At the DFT-HSE06 level, a defect pair of a sulfur dopant on a nitrogen site and a lithium dopant on a gallium site (S$_{\mathrm{N}}$–Li$_{\mathrm{Ga}}$) in gallium mononitride (charge 0, spin 1/2, about Cs symmetry, nucleus: N with 4 Ga at 1.94 to 1.96 Å, 3.0 Å from the atom with the most spin, mean of 2 alike) shows an a$_{iso}$(¹⁴N) of 3.58 MHz, a dipolar hyperfine coupling T of ¹⁴N (A∥ = A$_{iso}$ + 2T) of 2.37 MHz, a C$_Q$(¹⁴N) of 0.15 MHz, a quadrupole asymmetry parameter of 0.60, a Voronoi spin population of the atom of 0.041 electrons and a N$_s$↑ − N$_s$↓ in the atom's PAW sphere of 0.002 electrons.
According to PBEsol on HSE06 geometries, Y on Al's site next to a vacancy of N in wurtzite AlN (space group P63mc) (charge -2, spin 1/2, about Cs symmetry, nucleus: N with 4 Al at 1.84 to 1.97 Å, 3.73 Å from the atom with the most spin, mean of 2 alike) has an a$_{iso}$(¹⁴N) of 3.23 MHz, a dipolar hyperfine coupling T of ¹⁴N (A∥ = A$_{iso}$ + 2T) of 0.55 MHz, a C$_Q$(¹⁴N) of -0.22 MHz and a Voronoi spin population of the atom of 0.009 electrons.